DFT results

Ru5Fe11 (space group P4/mmm); r²SCAN; magnetic moment per atom 2.19 μB per atom
La2Mn3ZnGe4 (space group P42/mcm); r²SCAN; average vacancy-set energy 1.39 eV
LiTi7N8 (space group Pmmm), neutral N vacancy, N-rich; r²SCAN; E_form 2.99 eV
Zr3N2 (space group Fddd), (013) surface; r²SCAN+rVV10; surface formation energy 1.89 J m-2
Ga2Se5 (space group C2/m); HSE06; calculated lowest direct bandgap 2.13 eV; calculated E_g^SOC 1.74 eV
InLa2Te (space group R-3m); r²SCAN+rVV10; bulk modulus B 51 GPa
La2Mn3FeSi4 (space group P-4m2); r²SCAN; elongation of the equilibrium crystal shape 1
Cu2KSe2 (space group I4/mmm); r²SCAN+rVV10; D_calc 5.15 g/cm³; ΔE vs. competing phases -28 meV per atom; cohesive energy 3.56 eV per atom; density of states at the Fermi level 0.50 per eV per atom
Ga2Mg2O5 (space group Ima2); G0W0@r²SCAN (with r²SCAN's spin-orbit coupling added); calculated smallest direct gap from G0W0 with spin-orbit coupling 4.68 eV; smallest vertical gap minus band gap by single-shot GW including spin-orbit effects 0.00 eV
MnMgO3 (space group R-3); r²SCAN+U; shear modulus of elasticity 103 GPa; E-modulus 260 GPa
MgLa2BaO5 (space group Immm); HSE06; calculated lowest direct bandgap 4.25 eV
AlY15Ge16O56 (space group Cm); r²SCAN; D_calc 5.87 g/cm³; ΔE vs. competing phases 9 meV per atom; cohesive energy 6.08 eV per atom
BaPt3Si (space group P4mm), neutral Ba vacancy, Ba-rich; r²SCAN; E_form 4.05 eV
cubic lanthanum titanium trioxide (space group Pm-3m), (110) surface plane; r²SCAN+rVV10; E_vac − E_F 2.88 eV
Cu2BiO4 (space group I41/a); r²SCAN+rVV10; D_calc 8.29 g/cm³; ΔE vs. competing phases -32 meV per atom; cohesive energy 4.17 eV per atom
tin tetrahydride (space group C2/c), (10-1) surface plane; r²SCAN+rVV10; surface formation energy 0.08 J m-2